{"formula": "Ag2BrI", "sg": "C2/m", "case": "applied [010]–[100] shear of +3.6%", "xc": "DFT (PBE)", "mean distance to the nearest neighbour [Å]": 2.880, "shortest distance from I to its first shell of neighbours [Å]": 2.909, "longest distance from I to its first shell of neighbours [Å]": 3.179}
{"formula": "silica", "sg": "Ima2", "case": "+1.6% (001) biaxial strain, out-of-plane dimension fixed", "xc": "DFT (PBEsol)", "mean distance to the nearest neighbour [Å]": 1.620, "shortest distance from Si to its first shell of neighbours [Å]": 1.617, "longest distance from Si to its first shell of neighbours [Å]": 1.630}
{"formula": "CoNi3", "sg": "R-3m", "case": "-1.5% uniaxial strain along [0001], other dimensions held", "xc": "DFT (PBEsol)", "mean distance to the nearest neighbour [Å]": 2.422, "shortest distance from Co to its first shell of neighbours [Å]": 2.417, "longest distance from Co to its first shell of neighbours [Å]": 2.444}
{"formula": "MgZn5O6", "sg": "P31m", "case": "+2% (10-10) biaxial strain, out-of-plane dimension fixed", "xc": "DFT (PBE)", "mean distance to the nearest neighbour [Å]": 2.021, "shortest distance from O to its first shell of neighbours [Å]": 2.013, "longest distance from O to its first shell of neighbours [Å]": 2.043}
{"formula": "niobium carbide", "sg": "P-6m2", "case": "in the NbN lattice", "xc": "DFT (PBEsol)", "mean distance to the nearest neighbour [Å]": 2.215, "mean distance from the C site to its 6 nearest neighbours [Å]": 2.215}
{"formula": "WSnSe4", "sg": "Pmn21", "case": "in the WSnS4 lattice", "xc": "rev-vdW-DF2", "mean distance to the nearest neighbour [Å]": 2.532, "mean distance from the Se site to its first shell of neighbours [Å]": 2.598}
{"formula": "SnZrSSe3", "sg": "P3m1", "case": "in the SnGeSSe3 lattice", "xc": "PBE+D3(BJ)", "mean distance to the nearest neighbour [Å]": 2.638, "mean distance from the Zr site to its 6 nearest neighbours [Å]": 2.618}
{"formula": "B2 AuZn", "sg": "Pm-3m", "xc": "DFT (PBE)", "mean distance to the nearest neighbour [Å]": 2.762, "lattice constant a [Å]": 3.189, "mean distance from the Zn site to its 8 nearest neighbours [Å]": 2.762, "experimental value": "a = 3.14 Å (B2)"}